free-standing (011) slab of polar orthorhombic (Pca21) Hf0.5Zr0.5O2 with 8 cation layers, polarization along the c axis, alternating Hf/Zr layers, bare surfaces / HSE06 on r2SCAN+rVV10 geometries (remark: not checked against measurements; it may have no barrier to the lower form; only metastable; the k-mesh can miss a band edge) / E_ea relative to the bulk conduction-band edge (positively polarised face) 0.30 eV / bulk-referenced electron affinity (negative polarization face) 2.16 eV